{"formula": "monoclinic Pb2O3", "sg": "P21/c, monoclinic", "xc": "r²SCAN", "elongation of the equilibrium shape": 1.34, "flatness of the equilibrium shape": 1.12, "share of the equilibrium shape on its main form of face [%]": 35, "mean surface energy of the equilibrium shape [J/m²]": 0.522, "formation energy of a 5 nm particle [eV per atom]": -1.027, "sphericity of the equilibrium shape": 0.88}
{"formula": "tetragonal MgFeGe", "sg": "P4/nmm, tetragonal", "xc": "r²SCAN", "elongation of the equilibrium shape": 1, "flatness of the equilibrium shape": 1.2, "share of the equilibrium shape on its main form of face [%]": 49, "mean surface energy of the equilibrium shape [J/m²]": 1.07, "formation energy of a 5 nm particle [eV per atom]": -0.027, "sphericity of the equilibrium shape": 0.93}
{"formula": "orthorhombic Sc5AsS4", "sg": "Immm, orthorhombic", "xc": "r²SCAN+rVV10", "elongation of the equilibrium shape": 1.01, "flatness of the equilibrium shape": 1, "mean surface energy of the equilibrium shape [J/m²]": 0.826, "formation energy of a 5 nm particle [eV per atom]": -1.911, "sphericity of the equilibrium shape": 0.81}
{"formula": "cubic AcMnO3", "sg": "Pm-3m, cubic", "xc": "r²SCAN+rVV10", "elongation of the equilibrium shape": 1, "flatness of the equilibrium shape": 1, "mean surface energy of the equilibrium shape [J/m²]": 1.477, "formation energy of a 5 nm particle [eV per atom]": -2.950, "sphericity of the equilibrium shape": 0.93}
{"formula": "triclinic BaSrLaBiO6", "sg": "P-1, triclinic", "xc": "r²SCAN+rVV10", "elongation of the equilibrium shape": 1.04, "flatness of the equilibrium shape": 1.04, "share of the equilibrium shape on its main form of face [%]": 15, "mean surface energy of the equilibrium shape [J/m²]": 1.11, "formation energy of a 5 nm particle [eV per atom]": -2.508, "sphericity of the equilibrium shape": 0.94}
{"formula": "hexagonal BaZnGe", "sg": "P63/mmc, hexagonal", "xc": "r²SCAN+rVV10", "elongation of the equilibrium shape": 1, "flatness of the equilibrium shape": 1.01, "share of the equilibrium shape on its main form of face [%]": 30, "mean surface energy of the equilibrium shape [J/m²]": 0.88, "formation energy of a 5 nm particle [eV per atom]": -0.418, "sphericity of the equilibrium shape": 0.97}
{"formula": "tetragonal ZnPt(CN)4", "sg": "P42/mcm, tetragonal", "xc": "r²SCAN+rVV10", "elongation of the equilibrium shape": 1, "flatness of the equilibrium shape": 1.09, "share of the equilibrium shape on its main form of face [%]": 100, "mean surface energy of the equilibrium shape [J/m²]": 0.40, "formation energy of a 5 nm particle [eV per atom]": 0.191, "sphericity of the equilibrium shape": 0.84}
{"formula": "Na3CrF6", "sg": "P21/c", "xc": "r²SCAN+U", "elongation of the equilibrium shape": 1, "flatness of the equilibrium shape": 1.023, "share of the equilibrium shape on its main form of face [%]": 23, "mean surface energy of the equilibrium shape [J/m²]": 0.57, "formation energy of a 5 nm particle [eV per atom]": -3.029, "sphericity of the equilibrium shape": 0.94}